Compound  Symmetry  Case  Theory  Remark  Result
CrIr2Zn2  I4/mmm  -  DFT (r2SCAN)  -  magnitude of e²qQ/h at the Ir site 31.5 MHz; maximum iridium nuclear quadrupole resonance (NQR) frequency 15.8 MHz
4H-SiC covered by a-Sc0.7Y0.3O1.5  -  -  DFT (r2SCAN)  a learned potential made the glass  density ρ of the insulating film 4.107 g/cm3; optical dielectric constant of the insulator 4.063
BPtV  Cmcm, no. 63  -  DFT (r2SCAN)  -  zz component of the B electric-field-gradient tensor in its principal axis system -0.28 ×10²¹ V/m²; quadrupole asymmetry parameter for boron 0.87; magnitude of e²qQ/h at the B site 0.276 MHz; maximum boron nuclear quadrupole resonance (NQR) frequency 0.155 MHz
orthorhombic germanium selenide (100) deposited on trigonal germanium dioxide (10-11)  -  -  r2SCAN+rVV10  -  ideal work of separation 0.47 J m-2; interface dipole potential step ΔV -1.16 eV
BiP4Y6  Cmcm, no. 63  -  r2SCAN+rVV10  -  zz component of the Bi electric-field-gradient tensor in its principal axis system -27.8 ×10²¹ V/m²; quadrupole asymmetry parameter for bismuth 0.54; magnitude of e²qQ/h at the Bi site 284 MHz; maximum bismuth nuclear quadrupole resonance (NQR) frequency 46.1 MHz
Li3NpS6V2  C2/m, no. 12  -  r2SCAN shifted to the HSE06 gap  -  α_dir(589 nm) 11 per μm
Cu2S2SeZr  C2/m, no. 12  -  r2SCAN + spin-orbit coupling  The undoped crystal's own electrons and holes change the coefficient by 10 μV/K or more up to 10¹⁸ per cm³ at 600 K and up to 10¹⁹ at 900 K, and the second set's often at heavier doping and lower temperature too. Those values hang on the gap, and on giving electrons and holes the same relaxation time. r2SCAN usually makes a gap too narrow. HSE06 gives these bands a gap of 1.23 eV  intrinsic Seebeck coefficient along the direction of highest electrical conductivity at room temperature 171 μV K⁻¹; intrinsic Seebeck coefficient along the direction of highest electrical conductivity at 600 K -70 μV K⁻¹; Seebeck coefficient α without doping (second most conductive axis, T = 300 K) -220 μV K⁻¹; Seebeck coefficient α without doping (second most conductive axis, T = 900 K) 29 μV K⁻¹
Au2F8Zn  P21/c, no. 14  V_Au^{0}, gold chemical potential at its upper limit  DFT (r2SCAN)  -  formation energy of the unrelaxed defect 7.74 eV
MgNi4Ti3  R-3m, no. 166  -  DFT (r2SCAN)  -  elastic constant C14 -2.9 GPa
La2IrPd3Sb4  P-4m2  193Ir Mössbauer spectrum  DFT (r2SCAN)  -  Ir quadrupole splitting -1.70 mm/s; zz component of the Ir electric-field-gradient tensor in its principal axis system -11.0 ×10²¹ V/m²; quadrupole asymmetry parameter for iridium 0.00
Co9Ta2V  P4/mmm, no. 123  -  r2SCAN + spin-orbit coupling  -  tantalum orbital moment m_orb for S ∥ c -0.007 μB; orbital moment μ_L of Ta for spins parallel to the a axis -0.009 μB
CrPd14Sn  P4/mmm, no. 123  -  r2SCAN + spin-orbit coupling  -  MCA constant 0.020 MJ/m³; MCA energy 0.030 meV per magnetic atom
F6IrNi  R-3, no. 148  -  r2SCAN+U  -  zz component of the Ni electric-field-gradient tensor in its principal axis system -0.046 ×10²¹ V/m²; magnitude of e²qQ/h at the Ni site 0.181 MHz; maximum nickel nuclear quadrupole resonance (NQR) frequency 0.090 MHz; zz component of the Ir electric-field-gradient tensor in its principal axis system 44.1 ×10²¹ V/m²; quadrupole asymmetry parameter for iridium 0.00
BiCa5Ge2  I4/mcm, no. 140  -  DFT (r2SCAN)  -  mean atomic volume 28.7 Å^3/atom
zinc oxide  F-43m, no. 216  In_Zn, Δμ at the growth limit of lowest defect ΔH_f  r2SCAN with HSE06 band edges  further charges may be stable  defect formation energy at the valence band maximum (q = 0) 0.51 eV
Hf3O8Ti  P-1, no. 2  Nb_Hf, atomic position 2i: 0.22, 0.79, 0.77  DD-RSH-CAM  further charges may be stable  charge-state transition level (1+/1-) under the CBM 1.59 eV
Au2BiIn  Pmmn, no. 59  197Au Mössbauer spectrum  DFT (r2SCAN)  -  Au quadrupole splitting -1.79 mm/s; zz component of the Au electric-field-gradient tensor in its principal axis system -16.8 ×10²¹ V/m²; quadrupole asymmetry parameter for gold 0.03
FeCoIr2  P4/mmm  -  DFT (r2SCAN)  -  quadrupole asymmetry parameter for iron 0.80
BiInO4 (111) surface  P2/c, no. 13  terminated by O over O, from the bulk band edges  DFT (r2SCAN)  -  conduction band minimum below the vacuum level 5.74 eV
MoS4W  P-6m2, no. 187  valence-band holes  r2SCAN + spin-orbit coupling  The undoped crystal's own electrons and holes change the coefficient by 10 μV/K or more up to 10¹⁸ per cm³ at 900 K, and the second set's often at heavier doping and lower temperature too. Those values hang on the gap, and on giving electrons and holes the same relaxation time. r2SCAN usually makes a gap too narrow. HSE06 gives these bands a gap of 1.34 eV  maximum S²σ/τ at room temperature for abs(S) ≥ 100 μV/K 3.5 ×10¹⁰ W/(m K² s)
Cl9Cs3Hg2Mn  R-3m, no. 166  -  r2SCAN + spin-orbit coupling  -  orbital moment of Mn with magnetisation in the [0.03 0.07 1] direction 0.005 μB; orbital moment μ_L of Mn for spins parallel to the a axis 0.004 μB
Pt4TaZr  C2/m, no. 12  -  DFT (r2SCAN)  -  quadrupole asymmetry parameter for tantalum 0.51
lithium hydrogen selenite  P212121, no. 19  -  DFT (r2SCAN)  -  root mean square displacement (RMSD) of Se along the crystallographic a axis at 298 K 0.119 Å; rms vibrational amplitude of Se in the b direction at 298 K 0.124 Å; √⟨u_c²⟩ of Se at 298 K 0.117 Å; root mean square displacement (RMSD) of O along the crystallographic a axis at 298 K 0.152 Å; rms vibrational amplitude of O in the b direction at 298 K 0.144 Å; √⟨u_c²⟩ of O at 298 K 0.150 Å
Ca3Cu6Si2  Im-3m, no. 229  -  DFT (r2SCAN)  -  ħω_p 2.90 eV; rms band velocity at the Fermi level 3.89 ×10⁵ m/s; λ × ρ_0 24.1 ×10⁻¹⁶ Ω m²